First-principles data

amorphous SiO2 surface bearing 4.1 OH per square nanometer, etch step (*O)SiCl3 + HCl(g) + H2O(g) → *OH + H2O(g) + SiCl4(g) (HCl breaking the last Si-O back bond, with H2O as the proton's relay; once the site has reacted with 2 HCl), at the Si that starts bonded to O at 1.61, Cl at 2.01, Cl at 2.03 and Cl at 2.04 Å, whose 1.61 Å bond breaks, 1.45 nm² cell by HSE06-D3(BJ)//r2SCAN+rVV10 with a CCSD(T) cluster correction (remark: r2SCAN+rVV10 missed its lab check on barriers; a proton is already shared or passed in the adsorbed state; one patch of a glass that a learned potential made; one site of one small amorphous model; the surface is metastable, as it has a lower form) -> activation energy from the adsorbed state 1.29 eV, overall activation barrier including desorption (largest uphill energy difference from any state to a later one) 1.29 eV
otherwise unpassivated Si(001)-(2×1), reaction GeH3* → GeH2* + H* (decomposition of an adsorbed fragment; the group's H moves to a surface Si atom that is three or more bonds from its site, and its Ge atom bonds to a surface Si atom that is two bonds from its site) at the two atoms of one dimer (Si-GeH3 and Si-H), 2.36 nm² cell by r2SCAN+rVV10 (remark: this method missed its lab check on barriers; a lower path may exist; its electronic state is in doubt; the path was followed in a higher electronic state) -> activation energy 0.75 eV, reverse barrier height Eb,rev 1.58 eV